In2Ag2TeSe3 in C2 | r2SCAN+rVV10 | V/N 29 Å³ per atom
MoCa2O5 in C2, gap: HSE06, wavelength: 589, thickness: 500 | r2SCAN with independent particles and HSE06's gap, at 589 nm | real part of the refractive index at 589 nm (provided the direct gap exceeds the photon energy) 2.01 | birefringence Δn at 589 nm for a photon energy below the direct gap 0.164
Zr2Sc6N(010) in C2/c | DFT-r2SCAN (remark: on (010), nearest to Sc) | energy barrier for H2O dissociation from the molecularly adsorbed state (r²SCAN) 0.04 eV
Sc2Fe3Nd3O12 in Ia-3d | r2SCAN+U | heat of formation -3.1 eV/atom
TaAl8Sc7F48 in P-1 | DFT-HSE06 | calculated bandgap 2.2 eV
In2Cu2Te3S in C2 | r2SCAN+rVV10 | shear modulus μ 23 GPa | modulus of elasticity in tension 60 GPa
Ga16Ni7Ti6(110) in Fm-3m, non-spin-polarized | r2SCAN+rVV10 | surface formation energy 1.7 J m⁻²
WErC2 in R-3m | DFT-r2SCAN | V/N 12 Å³ per atom